Computed values

Formula  Symmetry  Functional  Energy of formation [eV per atom]
ordered MgS0.6Se0.4  Immm, No. 71  HSE06  -1.51